Calculated properties

cubic Ba2GaNbO6 (space group Fm-3m, no. 225), +3% equibiaxial strain in (111), other strain components zero / HSE06+BSE / binding energy of the lowest direct exciton: 0.766 eV / refractive index at 589 nm with excitons: 2.302
monoclinic rubidium hydrosulfide (RbHS) (space group P21/m, no. 11) / HSE06+BSE / binding energy of the lowest direct exciton: 0.742 eV / energy of the lowest bright exciton: 3.496 eV / refractive index at 589 nm with excitons: 1.892
tetragonal CHN, under 4.5 GPa pressure / HSE06+BSE / binding energy of the lowest direct exciton: 2.654 eV / energy of the lowest bright exciton: 6.074 eV / refractive index at 589 nm with excitons: 1.783
tetragonal Li2HgCl4 (space group I-42m, no. 121), under 0.5 GPa pressure / HSE06+BSE / binding energy of the lowest direct exciton: 1.077 eV / energy of the lowest bright exciton: 3.207 eV / refractive index at 589 nm with excitons: 1.942
rhombohedral barium hexafluoroplumbate (BaPbF6) (space group R-3m, no. 166), fixed BaSnF6 cell / HSE06+BSE / binding energy of the lowest direct exciton: 1.893 eV / energy of the lowest bright exciton: 4.119 eV / refractive index at 589 nm with excitons: 1.711
hexagonal boron nitride, under 2 GPa pressure / HSE06+BSE / binding energy of the lowest direct exciton: 0.676 eV / energy of the lowest bright exciton: 5.274 eV / refractive index at 589 nm with excitons: 2.208; vs expt.: BN (3-coordinated, P63/mmc) at ambient pressure: refractive index = 1.952 (at 589 nm, mean over crystal directions); BN (hexagonal, P63/mmc) at ambient pressure: exciton binding energy = 130 meV
trigonal BaHfV2O8 (space group P-3m1, no. 164), +2% equibiaxial strain in (10-10), other strain components zero / HSE06+BSE / binding energy of the lowest direct exciton: 1.370 eV / energy of the lowest bright exciton: 3.626 eV / refractive index at 589 nm with excitons: 2.034
t-lanthanum niobate / HSE06+BSE (remark: doubtful) / binding energy of the lowest direct exciton: 0.902 eV / energy of the lowest bright exciton: 5.168 eV / refractive index at 589 nm with excitons: 2.164; vs expt.: LaNbO4 (fergusonite, C2/c): refractive index = 2.094 (single crystal, middle principal value)